PBEsol on HSE06 geometries gives the complex formed by a Ti atom occupying a Zr lattice site and a Si atom occupying a Zr lattice site in m-ZrO$_{2}$ (charge -1, spin 1/2, about C1 symmetry, nucleus: O with 1 Ti at 2.01 Å and 2 Zr at 2.08 to 2.12 Å, 2.01 Å from the atom with the most spin) a ¹⁷O isotropic hyperfine coupling constant of 4.80 MHz, an anisotropic ¹⁷O hyperfine coupling constant b (A∥ = a + 2b) of -1.98 MHz, a ¹⁷O quadrupolar coupling constant C$_{Q}$ of -1.15 MHz and a Voronoi spin population of the atom of 0.010 electrons.
r2SCAN on HSE06 geometries predicts that Mn on Al's site in alpha-Al2O3 in R-3c (charge -1, spin 5/2, about C3 symmetry, nucleus: O with 3 Al at 1.80 to 1.92 Å and 1 Mn at 1.99 Å, 1.99 Å from the atom with the most spin, mean of 3 alike) (remark: in a test radical the isotropic part was over 25% off the all-electron value) has a ¹⁷O isotropic hyperfine coupling constant of -8.04 MHz and an anisotropic ¹⁷O hyperfine coupling constant b (A∥ = a + 2b) of -1.33 MHz.
DD-PBE0 on HSE06 geometries predicts that the complex formed by a Ge atom occupying a Ga lattice site and a Fe atom occupying a Ga lattice site in monoclinic Ga$_{2}$O$_{3}$ (charge +1, spin 5/2, on the Ga site with 4 O at a mean 1.84 Å and the Ga site with 6 O at a mean 2.00 Å, about C1 symmetry, nucleus: O with 2 Ga at 1.84 to 1.93 Å and 1 Fe at 1.95 Å, 1.95 Å from the atom with the most spin) has a ¹⁷O isotropic hyperfine coupling constant of -13.1 MHz, an anisotropic ¹⁷O hyperfine coupling constant b (A∥ = a + 2b) of -2.40 MHz, a ¹⁷O quadrupolar coupling constant C$_{Q}$ of 4.67 MHz and a Voronoi spin population of the atom of 0.133 electrons.
PBEsol on HSE06 geometries gives the complex formed by a Zr atom occupying a Hf lattice site and a Sc atom occupying a Hf lattice site in monoclinic HfO$_{2}$ (charge +1, spin 1, about C1 symmetry, nucleus: O with 3 Hf at 2.04 to 2.21 Å, 2.63 Å from the atom with the most spin) a ¹⁷O isotropic hyperfine coupling constant of -5.62 MHz, an anisotropic ¹⁷O hyperfine coupling constant b (A∥ = a + 2b) of -6.85 MHz, a ¹⁷O quadrupolar coupling constant C$_{Q}$ of -1.61 MHz and a Voronoi spin population of the atom of 0.110 electrons.
DD-PBE0 on HSE06 geometries gives a Cr atom occupying a Hf lattice site in ordered Hf$_{0.5}$Zr$_{0.5}$O$_{2}$ in Pc (polar orthorhombic phase, Hf and Zr in alternate (001) planes, charge 0, spin 1, about C1 symmetry, nucleus: O with 1 Cr at 1.87 Å and 2 Zr at 2.08 to 2.21 Å, 1.87 Å from the atom with the most spin) a ¹⁷O isotropic hyperfine coupling constant of 3.03 MHz, an anisotropic ¹⁷O hyperfine coupling constant b (A∥ = a + 2b) of -4.21 MHz, a ¹⁷O quadrupolar coupling constant C$_{Q}$ of -4.20 MHz and a Voronoi spin population of the atom of -0.007 electrons.